Simulation summary

Compound	Space group	Case	Theory	Remark	Result
Cu2In3Ga	P-4m2, #115	tin-for-indium substitution (Sn_In) (site 2 of 3), 1 of 12 replaced	HSE06	-	energy of substitution 0.04 eV
(11-20) SrNiCu2 surface	R3m, #160	t_film = 10.3 Å	MS1	-	work function Φ 3.19 eV
Ta2WMoSe8	P3m1	I substituting for Se (site 1 of 8), 1 in 24	r²SCAN+SOC	-	average DOS within approximately ±0.4 eV of the Fermi level 0.311 states/eV per atom
(110) PtSbAs surface	P21/c, #14	t_film = 8.8 Å	HSE06	doubtful: it includes the strain energy of another functional's geometry	γ_surf 1.27 J/m²